Simulation summary

At the RPBE//r2SCAN+rVV10 level, the removal of one surface atom as Ru(g) on initially unpassivated ruthenium (10-10) surface with nitrogen adsorbed to an areal density of 4.4 atoms/nm² (surface unit cell of 0.92 nm²) (remark: not checked against measurements; an upper bound; r2SCAN+rVV10's magnetism here may be an artefact) shows a removal energy (at the easiest site found, with any ligands taken from the surface) of 6.84 eV.
According to r2SCAN ΔSCF on r2SCAN+rVV10 geometries, an F atom (in a molecule with no bond to the surface; bonded to Si; accepting an H bond from O) of intact adsorbed SiMe3F on amorphous SiO2 bearing 4.1 OH groups per square nanometer (adsorbate coverage of 0.69 per nm²) (remark: its lab check passed, but had no case like this; one small patch, and a learned potential made the glass; the surface is metastable, as it has a lower form) has a core-level F 1s binding energy (from the vacuum level of the adsorbate-free surface, calibrated to one measured line) of 691.70 eV.
According to DD-r2SCAN + one-dimensional multiphonon theory with HSE06 coupling, the W–vacancy complex (WHf–VO) in monoclinic HfO2 (P2_1/c) (O site with 3 Hf ligands, mean bond length 2.08 Å, net spin moment 2 μB when the charge is -2 and 1 μB when it is -3) (remark: the spin is unsure; other routes probably dominate; such values missed their lab check badly, and real capture can be far faster) has a direct multiphonon capture cross-section at 300 K (electron capture at charge -2) of 1e-20 cm².
At the r2SCAN+rVV10 level, the reaction SiH2Cl2 → SiH2Cl* + Cl* (dissociative adsorption) on bare (-111) surface of monoclinic ZrO2 (1.33 nm² surface cell) (remark: not checked against measurements) shows an adsorption energy before reaction (negative if bound) of -1.50 eV, a reaction energy (from the separated reactants to the product) of -2.24 eV and a reaction energy (from the separated reactants to the product, at the best site found) of -2.62 eV.
At the optB88-vdW on rev-vdW-DF2 geometries level, an ordered monolayer of the phosphonic acid C4H11O3P (R-PO(OH)2 → RPO3H* + ½ H2, R = butyl) on clean copper (110) surface (remark: this kind of calculation missed its lab check) shows a packing density with the lowest energy per molecule (out of 3.19, 3.72 and 4.46) of 4.46 molecules/nm².
At the r2SCAN level, vacancy-assisted Be migration in Si2Ti (Cmcm) (substituting for Si, with an Si vacancy partner, cell setting a < c < b) (remark: not checked against measurements; activation energies built on it missed their lab check) shows a migration barrier (within the (010) plane) of 1.20 eV, a upper bound on the migration barrier (in all three dimensions) of 1.82 eV and a top of the highest hop in which the guest moves (above the lowest guest-vacancy pair) of 1.20 eV.
According to r2SCAN ΔSCF, the F–Se complex (FS–SeS) in 2H-MoS2 (P6_3/mmc) (2H polytype, at the measured lattice, charge +1, atom: F with 3 Mo at 2.21 Å and 1 S at 2.80 Å, part of the defect) (remark: such values missed their lab check, which had only other elements) has a core-level F 1s binding-energy shift (relative to F on S's site at charge -1) of 2.56 eV, an initial-state part of the F 1s shift (relative to F on S's site at charge -1) of 2.46 eV and a final-state (screening) part of the F 1s shift (relative to F on S's site at charge -1) of 0.10 eV.
According to r2SCAN, interstitial-type H defect near the interface of an orthorhombic Hf0.5Zr0.5O2(100) layer on non-crystalline Al2O3 (d = 5.4 Å from interface 2 into a-Al2O3, bonding: 1 O (q = +1), 2 Al (q = -1)) (remark: one site in one model; shallow levels aren't counted; its depth differs with its charge) has a stable charge with the Fermi level at the VBM of orthorhombic Hf0.5Zr0.5O2 of 1 e and a stable charge with the Fermi level at the CBM of orthorhombic Hf0.5Zr0.5O2 of -1 e.
According to PBEsol + non-self-consistent spin-orbit coupling on rescaled r2SCAN geometries, a free-standing 0.77 nm thick (010) film of RhSi (Pnma) (5 atomic layers, 300 K, current along [001]) (remark: not checked against measurements; functionals differ widely on its moments) has a ballistic conductance per width of 2.78 G₀/nm, a ballistic conductance per cross-sectional area of 0.280 ×10¹⁵ S/m², a ratio to the bulk's ballistic conductance per area of 1.19 and a ratio to the bulk's conductivity (at the same constant relaxation time) of 0.723.
According to r2SCAN, Dy-site vanadium in bixbyite Dy2O3 (24d site, 6-fold O coordination, mean distance 2.28 Å) has a Bader charge of the V atom (defect charge +2) of 2.32 e, a Bader charge of the V atom (defect charge +1) of 2.16 e, a Bader charge of the V atom (defect charge 0) of 1.92 e and a Bader charge of the V atom (defect charge -1) of 1.51 e.
According to r2SCAN with a full core hole, an O atom (neighbours Ga at 1.83 Å (which has 4 O), Zn at 2.02 Å (4 O), In at 2.09 Å (5 O); 2.58 Å from the defect) at an O vacancy (charge +2; the missing O was bonded to 2 In, 1 Ga and 1 Zn; nearest metals Zn at 2.2 Å, Ga at 2.3 Å, In at 2.5 Å, In at 2.5 Å and Ga at 3.2 Å) in In-Ga-Zn oxide (amorphous, 4:1:1 metal atomic ratio) (broadened by 1 eV, energy scale aligned to the experimental peak of ZnO) (remark: such values missed their lab check; a learned potential made the glass; includes a lasting rearrangement of the glass) has an onset of the O K-edge absorption (where the cross-section reaches 0.25 Mb) of 531.83 eV, a centroid of the O K-edge absorption (over 528 to 548 eV) of 538.23 eV, a peak energy of the O K-edge absorption (1st of 2 peaks) of 537.2 eV and a peak energy of the O K-edge absorption (2nd of 2 peaks) of 546.3 eV.
According to r2SCAN, Al-site Sn (SnAl) in alpha-Al2O3 (net magnetization 1 μB (q = 0), 0 μB (q = -1)) (remark: one charge is never the lowest (negative U); such values missed their lab check) has an emission width at 0 K (hole capture at charge -1) of 0.67 eV.
According to harmonic transition-state theory on RPBE//rev-vdW-DF2, the reaction CHOH* → COH* + H* on Ir(100) has a log10 of the forward rate constant in s⁻¹ (200 °C) of 8.1, a log10 of the forward rate constant in s⁻¹ (300 °C) of 8.9, a log10 of the forward rate constant in s⁻¹ (400 °C) of 9.6 and a log10 of the backward rate constant in s⁻¹ (300 °C, per site at unit coverages) of 2.7.
According to TASK, N on O's site near the interface of amorphous Al2O3 on amorphous InGaZnO4 (6.5 Å into the amorphous InGaZnO4 from interface 1) (remark: one site in one model; a metastable level in HSE06; the glass itself may hold the carrier; includes a wider rearrangement of the stack; the same calculation in HSE06 missed its lab check) has a transition level above valence band of amorphous InGaZnO4 (+4/+3) of 0.06 eV.
At the r2SCAN level, W (bcc) sigma-5 (310)[001] symmetric tilt boundary containing Mo (solute swapped for a W atom 1.2 Å from the plane of the boundary, one per 0.79 nm² of boundary area) (remark: this method missed its lab check) shows a segregation energy from a substitutional site in bulk W (negative if bound) of -0.11 eV.
At the rev-vdW-DF2 level, Si2Cl6* → 2 SiCl3* at the Si-terminated CoSi2(111) surface covered beforehand by 3.6 CO per square nanometre (1.12 nm² surface supercell) (remark: this method missed its lab check on clean surfaces' barriers; only an estimate, as no saddle converged) shows an activation barrier from the adsorbed reactant of 1.00 eV and an energy of the transition state relative to the gas-phase reactant of 0.39 eV.
At the HSE06 level, a Zn atom (bonded to 3 O at 1.92 to 2.04 Å and 1 S at 2.26 Å; bonded to the added S; 1.6 Å into the amorphous InGaZn4O7 from the interface) at an O vacancy with added S (charge 0; 0.1 Å into the amorphous Al2O3 from the interface) in a stack of amorphous Al2O3 on amorphous InGaZn4O7 (remark: one small model of the interface; includes a wider rearrangement of the stack) shows an intrinsic-atomic-orbital (IAO) charge of Zn (ground state) of 1.46 e.
At the TASK level, interstitial oxygen near the interface between SiO2 and Si(111) (d = 0.5 Å into Si from interface 2, 2-fold Si coordination for q = 0, 2-fold for q = -2) (remark: one site in one model; shallow levels aren't counted) shows a stable charge across the gap of Si of 0.00 e.
At the r2SCAN+rVV10 on r2SCAN geometries level, an extra Sr atom in amorphous HfO2 (Fermi level at mid-gap) (remark: not checked against measurements; a learned potential made the glass) shows a most stable charge state of 2 e.
At the PBEsol ΔSCF on r2SCAN geometries level, the Al–H complex (Al_La–H_i) in hexagonal La2O3 (charge +1, atom: O with 1 H at 0.98 Å and 5 La at 2.60 to 2.82 Å, 1.0 Å from the defect) (remark: such values missed their lab check) shows a core-level O 1s binding-energy shift (relative to the same site in the perfect crystal) of 2.39 eV and a core-level O 1s binding-energy shift (relative to the mean over O's sites in the perfect crystal) of 2.13 eV.
At the ωB97M-V//r2SCAN+rVV10 level, the ligand transfer O* + BF3 → O-BF2* + F*, which hands F to a top Y atom (originally bonded to 5 O) on clean Y2O3(111) slab with the bixbyite structure (surface unit cell of 1.94 nm²) (remark: not checked against measurements; the ligand ends on another atom) shows a reaction energy (from the separated reactants to the product) of -3.01 eV.
According to r2SCAN, N on O's site next to Sr on Hf's site in HfZrO4 (Pc) (an ordered alloy, in its lowest form at each charge) (remark: not checked against measurements) has a relaxation volume (charge +1, Fermi level at the valence band top) of 15.1 Å³, a relaxation volume (charge +1, Fermi level at the conduction band bottom) of 17.2 Å³, a slope of the formation energy with tensile biaxial strain in the (001) plane (charge +1, Fermi level at the valence band top) of -182 meV/% and a slope of the formation energy with tensile strain under uniaxial stress along [100] (charge +1, Fermi level at the valence band top) of -96 meV/%.
According to rev-vdW-DF2, (CH3)2NNH2* → N(CH3)2* + NH2* on Mo(110) precovered with 5.3 Br atoms/nm² (1.12 nm² surface supercell) (remark: this method missed its lab check on clean surfaces' barriers; the layer rearranges into a higher form than its reference, and a lower one may exist; any barrier to entering the layer is left out) has an energy of the transition state relative to the gas-phase reactant of -0.67 eV.
According to HSE06 on r2SCAN geometries, a Ga atom (bonded to 5 O at 1.87 to 2.01 Å) in amorphous Ga-Zn oxide (Ga:Zn = 5:1) (defect-free, quenched sample 6) (remark: such values missed their lab check; a learned potential made the glass; the sign means little, as η is near 1) has a quadrupole coupling C_Q of ⁷¹Ga of -8.3 MHz.